According to r2SCAN+rVV10, CoAg3Au2Sn8 (space group Pm, #6) has a DOS within ~0.4 eV of E_F of 0.420 states/eV per atom. According to GGA-PBEsol, FePt4PdAs (space group P4/mmm) has a DOS within ~0.4 eV of E_F of 0.566 states/eV per atom, a maximum spin magnetic moment on a single atom of 3.355 μB, a magneto-crystalline anisotropy energy (MAE) per volume (positive values favour an easy axis) of -3.166 MJ/m³ and an orbital moment m_orb of the most strongly magnetic element of 0.037 μB. At the GGA-PBEsol level, Pt2S3Te (space group P-1) (at 1 GPa) shows a DOS within ~0.4 eV of E_F of 0.259 states/eV per atom. According to HSE, MoWSi4 (space group P4/nmm, #129) (+1% isotropic strain within the (001) plane) has a DOS within ~0.4 eV of E_F of 0.052 states/eV per atom. At the mBEEF level, Ca3Cu3Ga6Sn2Si (space group C2) (at 6 GPa) shows a DOS within ~0.4 eV of E_F of 0.215 states/eV per atom. At the GGA-PBEsol level, Mg2In3MnS8 (space group R-3m, #166) shows a DOS within ~0.4 eV of E_F of 0.176 states/eV per atom, a spin polarisation near the Fermi level of 60.03 % and a maximum spin magnetic moment on a single atom of 3.569 μB. At the r²SCAN level, MoRu3NiSi7 (space group Pmm2, #25) shows a DOS within ~0.4 eV of E_F of 0.430 states/eV per atom. According to r2SCAN+rVV10, Y3Li4Ge4 (space group Immm) (on the lattice of Y3Cu4Ge4) has a DOS within ~0.4 eV of E_F of 0.213 states/eV per atom. At the rVV10 level, TaMnSe5 (space group P2_1/m, #11) (remark: not the ground state) shows a DOS within ~0.4 eV of E_F of 0.406 states/eV per atom, a spin polarisation near the Fermi level of 21.84 % and a maximum spin magnetic moment on a single atom of 3.428 μB. According to HSE06+D3(BJ), WReS2Te2 (space group Cm, #8) has a DOS within ~0.4 eV of E_F of 0.112 states/eV per atom. At the r²SCAN level, Ba2CoB2O6 (space group R-3m, #166) (+2.4% isotropic strain within the (0001) plane) (remark: doubtful: the average over energy may be far from the value at the Fermi level itself, and can even change the other way) shows a DOS within ~0.4 eV of E_F of 0.250 states/eV per atom. According to rev-vdW-DF2, Mo3ReS6Te2 (space group Cm, #8) (2 GPa) has a DOS within ~0.4 eV of E_F of 0.255 states/eV per atom. At the GGA-PBEsol level, MnCo5Ga6 (space group Cmmm, #65) (constrained to the MnCo5Al6 lattice) shows a DOS within ~0.4 eV of E_F of 0.630 states/eV per atom, a spin polarisation near the Fermi level of -29.41 % and a maximum spin magnetic moment on a single atom of 1.354 μB. According to GGA-PBEsol, Pt5Ga3 (space group Pbam) has a DOS within ~0.4 eV of E_F of 0.300 states/eV per atom. At the GGA-PBEsol level, CaIrCoSi2 (space group F222) (F222 order) shows a DOS within ~0.4 eV of E_F of 0.418 states/eV per atom and a total-energy difference E − E(ordered I-4m2) of -1.227 meV atom⁻¹. According to r2SCAN+rVV10, Ge5Te7 (space group C2/m, #12) (remark: doubtful) has a DOS within ~0.4 eV of E_F of 0.510 states/eV per atom. At the r²SCAN level, Ta2NbIr3Ga3 (space group Ama2) shows a DOS within ~0.4 eV of E_F of 0.347 states/eV per atom and a total energy minus that of the Amm2 configuration in which 0% of pairs are unlike of -0.052 meV atom⁻¹. At the rMS-RPBEl level, UVC2 (space group Pnma, #62) (under uniaxial strain of +2.25% in the [001] direction, other dimensions fixed) shows a DOS within ~0.4 eV of E_F of 0.990 states/eV per atom. According to GGA-PBEsol, Ca4RuO6 (space group R-3c, #167) (under uniaxial strain of -2.4% in the [0001] direction, other dimensions fixed) has a DOS within ~0.4 eV of E_F of 0.272 states/eV per atom, a spin polarisation near the Fermi level of -71.50 %, a maximum spin magnetic moment on a single atom of 1.341 μB, a strain energy of 6.532 meV atom⁻¹ and a σ (uniaxial, tension positive) of -6.812 GPa. According to r²SCAN, Ni2Co3RuSi4 (space group P2/m, #10) has a DOS within ~0.4 eV of E_F of 0.594 states/eV per atom. At the r²SCAN level, Y3Pd2Al7 (space group R-3m, #166) (-1% axial strain in the [0001] direction) shows a DOS within ~0.4 eV of E_F of 0.451 states/eV per atom, a strain energy of 1.129 meV atom⁻¹ and a σ (uniaxial, tension positive) of -1.796 GPa. At the GGA-PBEsol level, Pd3Pt9Al4 (space group Amm2) shows a DOS within ~0.4 eV of E_F of 0.572 states/eV per atom. According to r²SCAN, Ba3FeTa2O9 (space group P-3m1, #164) (-1.5% isotropic strain within the (0001) plane) (remark: doubtful: the run may have ended in a false, metastable or unconverged electronic or spin state) has a DOS within ~0.4 eV of E_F of 0.167 states/eV per atom and a spin polarisation near the Fermi level of -99.94 %. At the PBEsol+SOC level, MnAl2Ge (space group Cmcm, #63) (FM ordering) shows a DOS within ~0.4 eV of E_F of 0.480 states/eV per atom, a maximum spin magnetic moment on a single atom of 0.418 μB and a largest absolute orbital contribution to an atom's magnetic moment of 0.004 μB.